Calculated properties

Within HSE06 on r2SCAN geometries, an O atom (bonded to 2 In and 2 Zn; 2.85 Å from the defect) at an O vacancy with one H 4.6 Å away (charge -1; as H on metal; the missing O was bonded to 3 In and 1 Zn; the metals nearest to the vacant site are In at 1.7 Å, In at 2.3 Å, In at 2.5 Å, In at 2.5 Å and Zn at 3.5 Å) in amorphous In-Zn oxide (In:Zn = 1:1) (remark: such values missed their lab check; a learned potential made the glass; it may ionize in a larger cell; metals trap two of the electrons, and in HSE06 such forms are almost never as stable as charge +1) is found to have a quadrupole coupling C_Q of ¹⁷O of -1.64 MHz. Within r²SCAN, an O atom (bonded to 4 In; to 3 In and 1 Ga without the defect; 3.23 Å from the defect) at interstitial H (charge -1; as a hydroxyl; nearest metals In at 2.4 Å, Ga at 2.4 Å, In at 2.6 Å, In at 2.6 Å and In at 3.1 Å) in non-crystalline In-Ga oxide of metal composition In:Ga = 2:1 (remark: not checked against measurements; a learned potential made the glass; metals trap two of the electrons, and in HSE06 such forms are almost never as stable as charge +1; includes a lasting rearrangement of the glass; without the cell's charged background, about 0.2 eV higher per unit of positive charge; with the core hole its sign may differ) is found to have an initial-state O 1s binding-energy shift (relative to its element's mean in the defect-free film) of -0.29 eV and an initial-state O 1s binding-energy shift (relative to the same atom without the defect) of -0.38 eV. a Si vacancy with N in place of C beside it near the interface of nitrided SiO2 on the polar faces of 4H-SiC (3.2 Å into the 4H-SiC from interface 1, the Si face, (0001), of 4H-SiC against nitrided SiO2) was studied in HSE06 (remark: one site in one model; shallow levels aren't counted; the defect moves or rebonds away from this site; includes a wider rearrangement of the stack; its rebonding leaves an atom further out short of a bond; a broken-symmetry spin state), where its stable charge with the Fermi level at the VBM of 4H-SiC equals 3 e and its stable charge with the Fermi level at the CBM of 4H-SiC equals -3 e. Within rev-vdW-DF2, atomic nitrogen on Nb(110) (1.6 N atoms/nm², most stable site) (remark: this method missed its lab check on pure metals) is found to have an adsorption energy (N taken from gaseous NH3 minus 3/2 H2, negative if exothermic) of -1.87 eV. A pair made of silicon on the hafnium site and hydrogen at an interstitial site in HfSiO4 [I41/amd, tetragonal] (charge +2, spin 1/2, about C1 symmetry, nucleus: Si with 4 O at 1.58 to 1.67 Å, 1.67 Å from the atom with the most spin) was studied in PBEsol on HSE06 geometries (remark: the isotropic part lacks core polarization), where its isotropic ²⁹Si hyperfine coupling a equals 22.2 MHz and its axial ²⁹Si hyperfine coupling b (A∥ = a + 2b) equals -0.46 MHz. A Zn atom (bonded to 5 O; to 4 O without the defect; 2.62 Å from the defect) at interstitial H (charge -1; as a hydroxyl; nearest metals Zn at 2.5 Å, Zn at 2.6 Å, In at 2.7 Å, In at 2.8 Å and In at 2.9 Å) in non-crystalline In-Zn oxide of metal composition In:Zn = 2:1 was studied in r²SCAN (remark: such values missed their lab check; a learned potential made the glass; metals trap two of the electrons, and in HSE06 such forms are almost never as stable as charge +1; includes a lasting rearrangement of the glass), where its quadrupole coupling C_Q of ⁶⁷Zn equals -33.0 MHz and its field-gradient asymmetry η equals 0.84. The reaction AsHC(CH3)3* → AsH* + H* + CH2C(CH3)2(g) (β-hydride elimination; the group's β H atom goes to a surface Ga atom that is two bonds from its site) at a threefold atom at the trench's edge and the dimer atom that it bears (Ga-AsHC(CH3)3 and As-H) on otherwise pristine GaAs(001)-(2×4)β2 (2.55 nm² cell) was studied in HSE06-D3(BJ)//r2SCAN+rVV10 (remark: not checked against measurements; the reference surface relaxed to a lower form), where its reaction energy (to the separated products) equals 2.17 eV, its reaction energy (to the adsorbed products, before desorption) equals 1.59 eV and its desorption energy of the gaseous product equals 0.58 eV. The reaction O-H* + AlH3(NEtMe2) → O-AlH2(NEtMe2)* + H2 (first ligand exchange) on hydroxylated α-cristobalite SiO2(101) (single silanols, 4.9 OH/nm²) (1.63 nm² cell) was studied in transition-state theory on rev-vdW-DF2//r2SCAN+rVV10 (remark: r2SCAN+rVV10 missed its lab check on barriers), where its log10 of the rate constant of crossing the barrier in s⁻¹ (from the adsorbed state, 100 °C) equals 5.9, its log10 of the rate constant of crossing the barrier in s⁻¹ (from the adsorbed state, 200 °C) equals 7.2, its log10 of the rate constant of crossing the barrier in s⁻¹ (from the adsorbed state, 300 °C) equals 8.0 and its log10 of the rate constant of crossing the barrier in s⁻¹ (from the adsorbed state, 400 °C) equals 8.6. the reaction SiH2I2* → SiH2I* + I* on Co/Si-terminated CoSi(100) precovered with 3.4 CH2CHCH2 per nm² (1.17 nm² cell) was studied in optB88-vdW//rev-vdW-DF2 (remark: the same calculation in rev-vdW-DF2 missed its lab check on clean surfaces' barriers; the barrier may be too high, as the path starts above the reactants' lowest state; the layer rearranges into a higher form than its reference, and a lower one may exist), where its energy of the transition state relative to the gas-phase reactant equals -0.76 eV and its energy of the transition state less that on the clean surface, both relative to the gas equals 1.54 eV. A Ga atom (bonded to 4 O; 3.95 Å from the defect) at interstitial H (charge -1; as a hydroxyl; nearest metals Ga at 2.2 Å, Zn at 2.5 Å, Ga at 2.5 Å, Ga at 2.7 Å and Ga at 3.1 Å) in non-crystalline Ga-Zn oxide of metal composition Ga:Zn = 5:1 was studied in r²SCAN (remark: not checked against measurements; a learned potential made the glass; metals trap two of the electrons; includes a lasting rearrangement of the glass; without the cell's charged background, about 0.2 eV higher per unit of positive charge; with the core hole its sign may differ), where its initial-state Ga 1s binding-energy shift (relative to its element's mean in the defect-free film) equals 0.20 eV and its initial-state Ga 1s binding-energy shift (relative to the same atom without the defect) equals -0.17 eV. A pair made of a fluorine dopant on an oxygen site and a hafnium dopant on a lanthanum site in A-La2O3 (in its lowest form at each charge) was studied in HSE06 (remark: not checked against measurements), where its relaxation volume (charge -1, Fermi level at the valence band top) equals 3.1 Å³ and its relaxation volume (charge -1, Fermi level at the conduction band bottom) equals 2.3 Å³. Within binary-encounter-Bethe (BEB) theory on G0W0 levels//ωB97X-D3(BJ), gaseous COS (name: carbonyl sulfide) (remark: not checked against measurements) is found to have an electron energy at the peak of the ionization cross section of 78 eV.